Simulation summary

Cl on the Al site at the Σ3 (112)[1$\bar{1}$0] symmetric tilt grain boundary of CsCl-type NiAl, segregant areal density 1.24 nm^-2 by GGA-PBEsol (remark: not checked against measurements) => E$_{seg}$ at the most stable site vs. the same site type in bulk NiAl (negative if bound) -0.69 eV